First-principles data

[transition-state theory on rev-vdW-DF2//r2SCAN+rVV10] otherwise hydrogen-covered silicon (001)-(2×1) surface with SB steps in the nonrebonded configuration, reaction PH2* + H* → PH* + H2(g) (elimination from an adsorbed fragment; the group's H leaves with the other site's H, and its P atom bonds to that site) at two neighbouring atoms of a step's edge (Si-PH2 and Si-H), in-plane supercell area 4.73 nm² (remark: not checked against measurements): log10 of the rate constant of crossing the barrier in s⁻¹ (400 °C) = -2.1, log10 of the rate constant of crossing the barrier in s⁻¹ (600 °C) = 1.6, log10 of the rate constant of crossing the barrier in s⁻¹ (800 °C) = 3.9, log10 of the rate constant of crossing the barrier in s⁻¹ (1000 °C) = 5.5